DFT results

formula  symmetry  case  theory  average outward displacement of the defect's nearest neighbors [Å]  displacement d_max of the most displaced host atom [Å]
Be2Cl3I  Cm  neutral I-on-Cl antisite (site 2 of 3), 36-atom cell  HSE06+D3  0.029  0.187
Y6ScAlN8  R-3m  neutral Sc-on-Y antisite (site 3 of 3), 48-atom cell  r2SCAN  -0.111  0.214